Computed values

Within PET-OMAD-S (machine-learned potential), a (110)-oriented surface of Au₅Cu (space group P4/mmm) (film thickness 8.1 Å) is found to have a surface energy of 1.3 J/m^2.

The (11-20) surface of TaNb2VN4 (space group P3m1) (7.2 Å film) was studied in PBEsol, where its surface energy equals 3.2 J/m^2.

A (100)-oriented surface of alpha-vanadia (film thickness 3.5 Å) was studied in HISS (remark: doubtful: it includes the strain energy of another functional's geometry), where its surface energy equals 0.4 J/m^2.

Within r2SCAN, the (110) surface of Sc4PdIn3 (space group P4/mmm) (9.3 Å film) is found to have a surface energy of 1.1 J/m^2.

Within HSE06, a (001)-oriented surface of Rb₂CdCl₂Br₂ (space group I4/mmm) (film thickness 8.4 Å) is found to have a surface energy of 0.1 J/m^2.

Within r2SCAN, the (001) surface of BaCuAs (space group P213) (16.5 Å film) is found to have a surface energy of 0.6 J/m^2.

A (010)-oriented surface of SrRh₂Ga₂ (space group Fddd) (film thickness 10.5 Å) was studied in PET-OMat-S (machine-learned potential), where its surface energy equals 1.1 J/m^2.

The (110) surface of Hf3Au5 (space group P4/mmm) (4.9 Å film) was studied in PBEsol, where its surface energy equals 1.4 J/m^2.